We ran HSE06+rVV10 on r2SCAN+rVV10 geometries on one Nb atom on free-standing pristine monolayer 1H-WSe2 (remark: the same calculation in r2SCAN+rVV10 missed its lab check) and found that its ΔETS for atom permeation, referenced to the gas-phase atom is -0.87 eV.
When one Ta atom on free-standing monolayer 1T-PtSe2 with one Se vacancy in the upper face is calculated with r2SCAN+rVV10 (remark: this method missed its lab check; may not be converged), the ΔETS for atom permeation, referenced to the gas-phase atom is -4.13 eV and the relative energy of the pass-through transition state (zero: Ta atom in its bulk) is 4.18 eV.
We ran RPBE on r2SCAN+rVV10 geometries on Ni single atom on freestanding graphene with a one-hexagon pore whose 6 edge atoms are singly passivated by F (remark: the same calculation in r2SCAN+rVV10 missed its lab check) and found that its ΔETS for atom permeation, referenced to the gas-phase atom is 0.14 eV and its saddle-point energy for permeation through the sheet, relative to an adatom on the pristine sheet is 0.89 eV.
When one Re adatom on free-standing monolayer 1H-MoS2 with a 21.8° pentagon-heptagon tilt boundary containing Mo-Mo bonds is calculated with HSE06+rVV10 on r2SCAN+rVV10 geometries (remark: the same calculation in r2SCAN+rVV10 missed its lab check; the saddle is unconfirmed; a second code binds it more weakly), the ΔETS for atom permeation, referenced to the gas-phase atom is -5.72 eV.